With HSE06, we obtain for ordered Hg₀.₅Zn₀.₅Se (space group Pna2₁) a theoretical smallest direct gap of 1.010 eV.